C18H24CuN12O10V2 (space group P-1); r2SCAN+rVV10; ΔE_f: -0.32 eV/atom
Pt4Sb (space group Imma); r2SCAN; ΔE_f: -0.10 eV/atom
Li4FeSnO6 (space group C2); r2SCAN+U; ΔE_f: -1.97 eV/atom
Sc2CoAu (space group P4/mmm); r2SCAN; ΔE_f: -0.56 eV/atom
Y6FeI10 (space group P-1); r2SCAN+rVV10; ΔE_f: -1.33 eV/atom
Rb2NbNiS4 (space group Fddd); r2SCAN+rVV10; ΔE_f: -1.22 eV/atom
Fr3ScO3 (space group C2/m); r2SCAN+rVV10; ΔE_f: -2.17 eV/atom
MgHfTi (space group P4/nmm); r2SCAN; ΔE_f: 0.04 eV/atom